Simulation summary

NpCa2Na3S6 (C2/m, #12) was studied in r2SCAN meta-GGA, where its J_s equals 0.085 T.
Within r2SCAN+U, CuIr2O6 (P321) is found to have a J_s of 0.30 T and a degree of spin polarisation at the Fermi energy of 27 %.